Simulation summary

According to r2SCAN+rVV10, a surface Mo atom (bonded to H and 10 Mo, and to C of the adsorbate; level with the adsorbate-free surface's top heavy atom; one of 3 alike) beside intact adsorbed (2,4-dimethylpentadienyl)(ethylcyclopentadienyl)ruthenium on Mo(110) (clean surface) (0.89 nm⁻² coverage) (remark: partly dissociated, with a bond stretched by over 18%) has a d(Mo–H) of 1.91 Å, a shortest Mo–Mo bond of 2.65 Å, a longest Mo–Mo bond length of 3.13 Å and an interatomic distance of the Mo-C bond (substrate to adsorbate) of 2.35 Å.